Calculated properties

MACE-MPA-0 (machine-learned potential) run on ordered Sn0.5Si0.5O2 (space group Pc, #7), (001) in-plane biaxial strain of -1% finished: volume = 16.0 Å³/atom
revTPSS run on magnesium zinc oxide (Mg2ZnO3) (space group P-3m1, #164), (0001) in-plane biaxial strain of +3% finished: volume = 10.0 Å³/atom